First-principles data

crystal	space group	system	theory	remark	result
Fm-3m LiBr(100) on R-3m La2GeI2(0001), fit 2	-	-	r2SCAN+rVV10 with HSE06 band edges	-	valence offset (film less substrate) -1.75 eV; conduction offset (film less substrate) 3.75 eV
Fe(110)/Hf-terminated orthorhombic perovskite-structured SrHfO$_3$(101) interface	-	-	r2SCAN+rVV10	-	spacing 2.10 Å
Fm-3m BaF$_2$(110)/P6$_3$mc BeO(11-20) interface	-	-	r2SCAN+rVV10 with HSE06 band edges	-	valence offset (film less substrate) -1.61 eV; conduction offset (film less substrate) -2.37 eV
Fm-3m PbF$_2$(111)/P6$_3$/mmc LaSeF(0001) interface	-	-	r2SCAN+rVV10 with HSE06 band edges	-	valence offset (film less substrate) -2.08 eV; conduction offset (film less substrate) 0.904 eV
Pbam Y$_4$C$_5$(010) contact on P6$_3$/mmc BN(0001)	-	-	r2SCAN+rVV10 with HSE06 band edges	this method failed a lab check: a barrier's change between two metals on one substrate	electron barrier 2.06 eV; hole barrier 3.46 eV
C2/c ZrMo$_2$O$_8$(11-1) deposited on P4/ncc Sr$_3$SiO$_5$(110)	-	-	r2SCAN+rVV10	-	work of separation 1.60 J/m²; shortest distance across 1.78 Å; interface dipole 2.95 eV
PbFI/MoO$_3$ heterobilayer	-	-	r2SCAN+rVV10 with HSE06 band edges	unreliable, as it has next to no gap	electron barrier from the lower sheet into the upper 2.06 eV
F-43m GaAs(110)/Pnma YScO$_3$(001) interface	-	-	r2SCAN+rVV10 with HSE06 band edges	-	valence offset (film less substrate) 2.65 eV; conduction offset (film less substrate) -2.34 eV
In$_{0.3125}$Ga$_{0.6875}$As$_{0.75}$Sb$_{0.25}$/In$_{0.25}$Al$_{0.75}$As$_{0.375}$Sb$_{0.625}$ heterojunction on InP(001)	-	-	HSE06 + SOC	-	electron barrier from the first layer into the second 0.830 eV; hole barrier from the first layer into the second -0.0549 eV; theoretical first layer's gap 0.495 eV; theoretical second layer's gap 1.27 eV
ZnHg$_2$MgS$_4$	Pmn2$_1$, orthorhombic	carriers: electrons	HSE06 with spin-orbit coupling where it matters, over all directions	-	mean electron mass 0.18 electron masses
I4/mmm Rb$_2$HgO$_2$(001)/Fd-3m CoAl$_2$O$_4$(100) interface	-	-	r2SCAN+rVV10 with HSE06 band edges	-	valence offset (film less substrate) -0.297 eV; conduction offset (film less substrate) -1.99 eV
F-43m ZnSe(111)A deposited on P4$_1$2$_1$2 TeO$_2$(100)	-	-	r2SCAN+rVV10	-	work of separation 0.395 J/m²; shortest distance across 2.00 Å; interface dipole 0.817 eV
AlW$_2$Ti$_2$ZrC$_4$	P6$_3$/mmc, hexagonal	(10-10) facet	DFT (r2SCAN)	-	surface energy 2.5 J/m²
Ca$_2$N–HfS$_2$ monolayer interface	-	-	r2SCAN+rVV10 with HSE06 band edges	the sheet didn't stay whole; this method failed a lab check: a barrier's change between two contacts, against spectra	electron barrier 0.171 eV; hole barrier 1.88 eV
Pm-3m RuAl(110) deposited on Fm-3m NbN(100)	-	-	r2SCAN+rVV10	-	work of separation 3.15 J/m²; shortest distance across 2.12 Å; contact potential 1.68 eV
P6$_3$/mmc Mg(0001) deposited on F-43m SiGe(110)	-	-	r2SCAN+rVV10	-	shortest distance across 2.65 Å; interface dipole -0.891 eV
GaSb$_{0.6875}$P$_{0.3125}$/In$_{0.125}$Al$_{0.875}$As$_{0.0625}$P$_{0.9375}$ heterojunction on In$_{0.082}$Ga$_{0.918}$As(110)	-	-	HSE06 + SOC	-	electron barrier from the first layer into the second -0.0551 eV; hole barrier from the first layer into the second 1.56 eV; theoretical first layer's gap 0.518 eV; theoretical second layer's gap 2.03 eV
Fm-3m Al(110) on Fm-3m Li3Sb(110)	-	-	r2SCAN+rVV10	this method failed a lab check: work of separation	work of separation 0.920 J/m²
GaSb$_{0.9375}$As$_{0.0625}$/AlAs heterojunction on In$_{0.4875}$Ga$_{0.5125}$As(110)	-	-	HSE06 + SOC	-	electron barrier from the first layer into the second 0.0809 eV; hole barrier from the first layer into the second 1.36 eV; theoretical first layer's gap 0.382 eV; theoretical second layer's gap 1.83 eV
GaAs0.5Sb0.5/AlAs on In0.045Ga0.955As(001)	-	-	HSE06 + SOC	-	electron barrier from the first layer into the second -0.116 eV; hole barrier from the first layer into the second 1.24 eV; theoretical first layer's gap 0.863 eV; theoretical second layer's gap 1.98 eV
Im-3m Mo(110) on I41/amd ScPO4(100), fit 2	-	-	r2SCAN+rVV10 with HSE06 band edges	this method failed a lab check: a barrier's change between two metals on one substrate	electron barrier 1.88 eV; hole barrier 4.83 eV
I4/mmm SnF4(001) on Pbam PbZrO3(100), fit 2	-	-	r2SCAN+rVV10 with HSE06 band edges	-	valence offset (film less substrate) -5.13 eV; conduction offset (film less substrate) -3.12 eV
I4/m Nb21S8(110) on C2/m As2Te3(201)	-	-	r2SCAN+rVV10	-	shortest distance across 2.53 Å; interface dipole -1.12 eV
Pm-3m VTc(111) on Fm-3m CdF2(111)	-	-	r2SCAN+rVV10	this method failed a lab check: work of separation	work of separation 1.70 J/m²